The etch step (*O)2SiF2 + H(g) → (*O)SiHF2 + *O• (H• breaking the Si-O back bond, from the Si side; once the site has reacted with 1 HF) on low-cristobalite SiO2(101) with 4.9 F per nm² (1.63 nm² cell) was studied in r2SCAN+rVV10 (remark: this method missed its lab check on barriers; semilocal DFT tends to lower or remove radicals' barriers), where its activation energy from the adsorbed state equals 2.27 eV, its apparent activation barrier relative to the separated reactants equals 2.19 eV, its reverse barrier from an intermediate equals 0.50 eV and its overall activation energy, taken as the largest climb from any state to a later one equals 2.27 eV.